formula; symmetry; case; theory; remark; result; expt.
GaAl2P2Sb; No. 119; -; WC; doubtful: it includes the strain energy of another functional's geometry; E_f -0.32 eV atom⁻¹; -
U2Co2In; No. 127; substitutional yttrium impurity at the uranium site (YU), 1 in 12; LDA+SOC; -; DOS within ~0.4 eV of E_F 1.756 states/eV per atom; -
Hf3Pd4Si4; No. 71; -; PET-MAD-S 1.6 (machine-learned potential); -; bulk modulus K 173 GPa; -
Rb2NaMnH6(11-20); No. 164; 8.9 Å film; HISS; -; computed bandgap 2.49 eV; -
Pt6Ni5P; No. 71; -; DFT-r2SCAN; -; "lattice constant a 3.943 angstrom; lattice parameter b 6.991 angstrom; c 11.49 angstrom; mass density 15.68 g/cm^3; average nearest-neighbor distance 2.530 angstrom; shortest interatomic distance 2.491 angstrom"; -
ordered CdSe0.875Te0.125; No. 6; -; DFT-HSE06; -; "computed largest energy gap near the Fermi level 1.448 eV; computed ε(lowest unoccupied) − ε(highest occupied) 1.448 eV"; -
NbGaF6; No. 148; neutral gallium vacancy (VGa), 32-atom cell; DFT-HSE06; doubtful; "computed largest energy gap near the Fermi level 3.332 eV; total spin magnetic moment of the cell 1 Bohr magnetons; highest spin moment of any atom 0.195 Bohr magnetons"; -
Te3Se8IO3; P1; far pair; PBEsol+D3(BJ); doubtful: it includes the strain energy of another functional's geometry; pair interaction energy E_int (negative values indicate attraction) -0.993 eV; -
Ga6N5Sb; No. 6; neutral copper interstitial (Cu_i), 24-atom cell; DFT-r2SCAN; -; maximum host-atom displacement Δr_max 0.891 angstrom; -
Sr2LaInTe4; No. 10; substitutional selenium impurity at the tellurium site (SeTe) (next to 2 In, 1 La and 3 Sr), 1 in 16; DFT-HSE06; doubtful: it includes the strain energy of another functional's geometry; energy of substitution -0.44 eV; -
Sn4PtS8Se2; No. 156; -; HSE06+D3(BJ); -; "computed largest energy gap near the Fermi level 0.960 eV; computed ε(lowest unoccupied) − ε(highest occupied) 0.960 eV"; -
Fe2Co2PtNi; No. 164; -; HSEsol; -; net magnetization 1.80 μ_B/atom; -
Sc4FeTe(0 0 1); No. 15; 10.1 Å film; DFT-PBEsol; -; DOS within ~0.2 eV of E_F 1.058 states/eV per atom; -
Tl2LiMnH6; No. 164; -; MACE-MPA-0 (machine-learned potential); -; bulk modulus K 15 GPa; -
MnIr2Al4; -; (0001) film, about 13 Å thick (on the ordered crystal's own axes), with In for the outermost Al; r2SCAN+SOC; -; "DOS within ~0.2 eV of E_F 0.367 states/eV per atom; highest spin moment of any atom 3.541 Bohr magnetons; magnitude of the largest atomic orbital magnetic moment 0.025 Bohr magnetons"; -
CdIn2SnO6; R3; Pb substituting for In (site 1 of 2), 1 in 6; DFT-HSE06; -; "computed largest energy gap near the Fermi level 1.594 eV; computed ε(lowest unoccupied) − ε(highest occupied) 0.000 eV"; -
ordered Ba0.5Sr1.5Zn; No. 12; -; DFT-PBEsol; -; average volume per atom 39.6 Å³ per atom; -
Hf2SnS6; -; neutral hafnium vacancy (VHf) in a sheet, 36-atom cell, from the pure elements; PET-OMat-S (machine-learned potential); -; E_form 6.70 eV; -
SrCa3Pt; No. 221; -; DFT-HSE06; -; Hill-averaged Poisson ratio 0.252; -
zinc silicate phase II; -; substitutional beryllium impurity at the zinc site (BeZn), 1 in 8; DFT-r2SCAN; -; "computed largest energy gap near the Fermi level 3.487 eV; computed ε(lowest unoccupied) − ε(highest occupied) 3.487 eV"; undoped Zn2SiO4 (willemite, R-3): band gap 5.4 eV
Nb5Mo3; P4/mmm; (110) surface, 9.1 Å film; DFT-PBEsol; -; surface energy γ 2.68 J/m²; -
Ga2GeS; I-42d; (110) surface, 11.9 Å film; DFT-PBEsol; -; E_vac − E_CBM 4.07 eV; -
CoNi2InSb; No. 187; neutral nickel on the antimony site (NiSb), 30-atom cell; DFT-r2SCAN; -; "spin polarization ratio near the Fermi energy -30.64 %; total spin magnetic moment of the cell 8.774 Bohr magnetons; highest spin moment of any atom 1.462 Bohr magnetons"; -
ordered Mg0.2Zn0.8O; No. 160; substitutional nitrogen impurity at the oxygen site (NO) (site 4 of 5), 20% N; DFT-r2SCAN; -; "lattice constant a 3.207 angstrom; c 40.09 angstrom; mean distance between the dopant and its 4 nearest neighbours 2.005 angstrom; ΔV_atom/V_atom 0.455 %"; -